Simulation summary

revPBE gives In substituting for Sn (site 2 of 2) in HgZn2Sn3P6 (space group P-4m2) (1 in 6) (remark: doubtful: it includes the strain energy of another functional's geometry) an energy of substitution of 0.34 eV.
DFT-PBE predicts that bismuth on the germanium site (site 2 of 4) in trigonal SnSi$_{3}$Ge$_{4}$ (space group P3m1) (1/16 substitution) (remark: doubtful: it includes the strain energy of another functional's geometry) has an energy of substitution of 1.15 eV.
PET-OMat-S (machine-learned potential) predicts that copper on the ruthenium site in hexagonal RuReB$_{4}$ (space group P$\bar{6}$m2) (1/4 substitution) has an energy of substitution of 2.48 eV.
PET-OMat-S (machine-learned potential) predicts that platinum on the manganese site in B2 MnPd (space group Pm$\bar{3}$m) (1/16 substitution) has an energy of substitution of -0.23 eV.
MACE-MPA-0 (machine-learned potential) predicts that P substituting for Sn in Si4Ge3Sn (space group P3m1) (1 in 4) has an energy of substitution of -0.37 eV.
MACE-MPA-0 (machine-learned potential) predicts that Pb substituting for Bi in BiSeI (space group Pnma) (1 in 8) has an energy of substitution of -0.10 eV.
DFT (LDA) predicts that gallium on the tin site in trigonal SnGe$_{4}$C (space group P3m1) (1/4 substitution) has an energy of substitution of -0.79 eV.
DFT-r2SCAN gives bismuth on the antimony site in cubic FeSb$_{3}$ (space group Im$\bar{3}$) (1/24 substitution) (remark: doubtful: it includes the strain energy of another functional's geometry) an energy of substitution of 0.40 eV.
DFT-PBE gives arsenic on the selenium site in trigonal Hg$_{2}$Cd$_{2}$SeTe$_{3}$ (space group P3m1) (1/4 substitution) (remark: doubtful: it includes the strain energy of another functional's geometry) an energy of substitution of 1.12 eV.
PBE+D3(BJ) gives Sb substituting for Te (site 2 of 2) in Sn2SSeTe2 (space group P3m1) (1 in 8) an energy of substitution of 0.33 eV.
vdW-DF-C09 predicts that phosphorus on the sulfur site in rhombohedral CdMgSSe (space group R3m) (1/7 substitution) (remark: doubtful: it includes the strain energy of another functional's geometry) has an energy of substitution of 2.96 eV.
RPBE predicts that Ge substituting for Ga (site 2 of 2) in GaAlN2 (space group P3m1) (1 in 8) (remark: doubtful: it includes the strain energy of another functional's geometry) has an energy of substitution of 2.69 eV.